Calculated properties

crystal & space group & functional & enthalpy of formation [eV per atom] \\
\hline
KOCN & Ima2 & PBE0 & -0.99 \\
Ge1 Mn2 & P63/mmc & DFT (r2SCAN) & -0.14 \\
Cd7 Nd2 & P-3m1 & DFT (r2SCAN) & -0.28 \\
Al1 Na1 Ni2 & P63/mmc & DFT (r2SCAN) & 0.01 \\